compound	symmetry	system	theory	remark	result
BiScSTe<sub>2</sub>	-	Zn substituting for Sc (Zn<sub>Sc</sub>) in a sheet, 25% Zn doping	HSE03	doubtful	net spin magnetization integrated over the cell 0.000 μB; largest local spin magnetic moment μ<sub>spin</sub> 0.000 μB
BaPbTi<sub>2</sub>O<sub>6</sub>	Pmm2	N substituting for O (N<sub>O</sub>) (site 4 of 4), 16.7% N doping	PBEsol	-	net spin magnetization integrated over the cell 1 μB; largest local spin magnetic moment μ<sub>spin</sub> 0.600 μB
MgZn<sub>2</sub>O<sub>3</sub>	P3m1	Au substituting for Mg (Au<sub>Mg</sub>) (site 1 of 2), sublattice concentration 1/6	r²SCAN	-	net spin magnetization integrated over the cell 1 μB; largest local spin magnetic moment μ<sub>spin</sub> 0.340 μB
In4AlAs5	Cm	neutral As-on-In antisite (site 3 of 4), 30-atom cell	PBEsol	doubtful	net spin magnetization integrated over the cell 0.003 μB
Mg<sub>2</sub>SiO<sub>4</sub>	P-3m1	N substituting for O (N<sub>O</sub>) (site 1 of 2), sublattice concentration 1/24	PBEsol	-	net spin magnetization integrated over the cell 1 μB; largest local spin magnetic moment μ<sub>spin</sub> 0.435 μB
Tl<sub>6</sub>SeI<sub>5</sub>	Imm2	long dopant–dopant distance	r²SCAN	doubtful	net spin magnetization integrated over the cell 0.000 μB; largest local spin magnetic moment μ<sub>spin</sub> 0.000 μB
TaSbO<sub>5</sub>	Pm	Sn substituting for Sb (Sn<sub>Sb</sub>), sublattice concentration 1/4	PBE	doubtful	net spin magnetization integrated over the cell 0.258 μB; largest local spin magnetic moment μ<sub>spin</sub> 0.032 μB
Ba<sub>2</sub>ScTaO<sub>6</sub>	P4/mmm	N substituting for O (N<sub>O</sub>) (next to 1 Ta), sublattice concentration 1/24	PBEsol	doubtful: the moment doesn't fit the electron count, so bands are partly filled on this k-mesh	net spin magnetization integrated over the cell 0.786 μB; largest local spin magnetic moment μ<sub>spin</sub> 0.366 μB